With PW6B95-D3(BJ)//ωB97X-D3(BJ), we obtain for the gas-phase oxidative addition Rh(MeCp) + Cl2 → Rh(MeCp)Cl2 (remark: the same calculation in ωB97M-V missed its lab check on transition metals' reaction enthalpies) an enthalpy of reaction at 298 K of -442.3 kJ mol⁻¹.
With HSE06, we obtain for Zr on Y's site next to Zr on Y's site in cubic Y2O3 (Ia-3) (in its lowest form at each charge) (remark: not checked against measurements) a lowest eigenvalue of the elastic dipole tensor in charge state 0 (positive for lattice expansion) of -12.4 eV, an intermediate principal elastic dipole component, charge 0 (sign convention: positive = expansive) of -7.0 eV and a largest eigenvalue of the defect force-dipole tensor at charge 0 (positive when the defect expands the lattice) of -6.1 eV.